tetragonal BiO₂Sm₂ (I4/mmm, tetragonal) by HSEsol -> total magnetic moment per atom 2.02 μB/atom
tetragonal MnPRb (P4/nmm, tetragonal), (1 0 1) facet, 14.5 Å slab by HSE12s -> total magnetic moment per atom 1.50 μB/atom
MnNi2Zn (I4/mmm), (100) surface, 5.6 Å film by HSE12s -> total magnetic moment per atom 1.50 μB/atom
monoclinic Fe₂Pd₃Pt₄ (C2/m, monoclinic), (1 0 0) facet, 8.2 Å slab by EV93 -> total magnetic moment per atom 0.97 μB/atom
tetragonal CoNi₄ (I4/m, tetragonal), (0 0 1) facet, 6.9 Å slab by r2SCAN+rVV10 -> total magnetic moment per atom 0.97 μB/atom
tetragonal Br₂Cl₄Cs₂Ir (I4/mmm, tetragonal), (1 0 0) facet, 3.7 Å slab by hybrid DFT (HSE06) -> total magnetic moment per atom 0.11 μB/atom
tetragonal Co₄FeMn₅ (P4/mmm, tetragonal) by optPBE-vdW -> total magnetic moment per atom 1.92 μB/atom
trigonal Bi₂CeLi₃ (P-3m1, trigonal), (10-10) facet, 12.1 Å slab by SCAN+rVV10 -> total magnetic moment per atom 0.17 μB/atom
GdInS2 (R-3m) by hybrid DFT (HSE06) -> total magnetic moment per atom 1.75 μB/atom
orthorhombic Cl₃MnTl (Pnma, orthorhombic), (0 1 0) facet, 7.5 Å slab by hybrid DFT (HSE06) -> total magnetic moment per atom 1.00 μB/atom
RuIr3Co, (001) film, about 10 Å thick (on the ordered crystal's own axes), with Rh for the outermost Ir by DFT (r2SCAN) (remark: doubtful) -> total magnetic moment per atom 0.27 μB/atom
rhombohedral Cl₆K₃Ti (R-3, rhombohedral) by DFT (PBEsol) -> total magnetic moment per atom 0.10 μB/atom
monoclinic Li₃Ni₂O₆Sb (C2/m, monoclinic), (0 1 0) facet, 13.4 Å slab by DFT (r2SCAN) -> total magnetic moment per atom 0.33 μB/atom
tetragonal Co₅Ga₄Mn (P4/mmm, tetragonal), (1 1 0) facet, 8.0 Å slab by DFT (r2SCAN) (remark: doubtful) -> total magnetic moment per atom 0.67 μB/atom
GdRuO4 (P21/c), (001) surface, 3.6 Å film by hybrid DFT (HSE06) (remark: not the ground state) -> total magnetic moment per atom 1.33 μB/atom
Co4PdNi (Amm2), (110) surface, 6.4 Å film by DFT (PBEsol) -> total magnetic moment per atom 1.36 μB/atom
tetragonal Ni₈Te (I4/mmm, tetragonal), (0 0 1) facet, 5.4 Å slab by DFT (r2SCAN) -> total magnetic moment per atom 0.51 μB/atom
orthorhombic BiFeO₃, (1 0 0) facet, 5.5 Å slab by DFT (PBEsol) (remark: not the ground state) -> total magnetic moment per atom 0.75 μB/atom
monoclinic Co₂Cu₃Pt₂ (C2/m, monoclinic), (0 0 1) facet, 11.9 Å slab by DFT (r2SCAN) -> total magnetic moment per atom 0.64 μB/atom
monoclinic Au₅CoInSn (Pm, monoclinic) by hybrid DFT (HSE06) -> total magnetic moment per atom 0.25 μB/atom
Nb4Mn6SiGe (P-3m1) by DFT (r2SCAN) -> total magnetic moment per atom 0.69 μB/atom
CrMoAs2 (Pmc21), (110) surface, 8.7 Å film by DFT (PBEsol) (remark: doubtful) -> total magnetic moment per atom 0.09 μB/atom
orthorhombic CoGdPbSi₂ (Fmm2, orthorhombic) by PBEsol+SOC -> total magnetic moment per atom 1.36 μB/atom
Rh₃Ta, (111) film, ≈11 Å thick, Rh → Co substitution at the outermost Rh sites by DFT (PBEsol) -> total magnetic moment per atom 0.35 μB/atom